Computed values

Formula, Case, Method, Remark, Result
Mo(111): cyclo[CCH(O)CHCHCHCH]* → cyclo[CCH(O)CCHCHCH]* + H*, -, r2SCAN+rVV10//rev-vdW-DF2, not checked against measurements, "energy change of the surface reaction, each species adsorbed on its own -0.17 eV"
a-InGaO (In:Ga = 1:1), "O atom (bonded to 3 In; 1.54 Å from the defect) at interstitial H (charge -1; as a hydroxyl; nearest metals Ga at 2.3 Å, In at 2.5 Å, In at 2.7 Å, In at 2.7 Å and In at 2.9 Å)", HSE06 on r2SCAN geometries, "such values missed their lab check; a learned potential made the glass; metals trap two of the electrons, and in HSE06 such forms are almost never as stable as charge +1", ¹⁷O NMR quadrupolar coupling parameter C_Q 4.00 MHz